We ran r2SCAN meta-GGA on Mn4Ni5Zn (space group P4/mmm) and found that its rigidity modulus is 75.5 GPa, its elastic modulus is 195 GPa, its ν is 0.29, its density ρ is 7.84 g/cm3, its bulk modulus −V(∂P/∂V) is 155 GPa and its A<sub>U</sub> is 2.3.
We ran r2SCAN meta-GGA on Hf2Pt2Cu2InAl (space group P-4m2) and found that its rigidity modulus is 40.6 GPa, its elastic modulus is 113 GPa, its ν is 0.39, its density ρ is 12.9 g/cm3, its bulk modulus −V(∂P/∂V) is 168 GPa and its A<sub>U</sub> is 2.6.
We ran r2SCAN meta-GGA on BaIrGa<sub>2</sub> (space group Cmcm) and found that its rigidity modulus is 27.6 GPa, its elastic modulus is 72.7 GPa, its ν is 0.32, its density ρ is 8.35 g/cm3, its bulk modulus −V(∂P/∂V) is 63.4 GPa and its A<sub>U</sub> is 1.4.
We ran r2SCAN+U on K3NaFe2O8 (space group P-3m1) and found that its rigidity modulus is 20.1 GPa, its elastic modulus is 50.7 GPa, its ν is 0.26, its density ρ is 2.92 g/cm3, its bulk modulus −V(∂P/∂V) is 34.9 GPa and its A<sub>U</sub> is 0.51.
We ran r2SCAN meta-GGA on Sc<sub>3</sub>PtGa<sub>2</sub> (space group P4/mmm) and found that its rigidity modulus is 45.2 GPa, its elastic modulus is 118 GPa, its ν is 0.30, its density ρ is 7.08 g/cm3, its bulk modulus −V(∂P/∂V) is 99.6 GPa and its A<sub>U</sub> is 1.3.
When NbCo2Zn (space group Fm-3m) is calculated with r2SCAN meta-GGA, the rigidity modulus is 99.4 GPa, the elastic modulus is 252 GPa, the ν is 0.27, the density ρ is 8.82 g/cm3, the bulk modulus −V(∂P/∂V) is 179 GPa and the A<sub>U</sub> is 0.54.
When ZrIn<sub>2</sub>Ga (space group I4/mmm) is calculated with r2SCAN meta-GGA, the rigidity modulus is 62.9 GPa, the elastic modulus is 154 GPa, the ν is 0.22, the density ρ is 7.86 g/cm3, the bulk modulus −V(∂P/∂V) is 92.8 GPa and the A<sub>U</sub> is 0.53.
When Mg<sub>2</sub>Ga<sub>2</sub>S<sub>5</sub> (space group P-3m1) is calculated with r2SCAN+rVV10, the rigidity modulus is 27.2 GPa, the elastic modulus is 68.3 GPa, the ν is 0.26, the density ρ is 3.22 g/cm3, the bulk modulus −V(∂P/∂V) is 43.1 GPa and the A<sub>U</sub> is 1.3.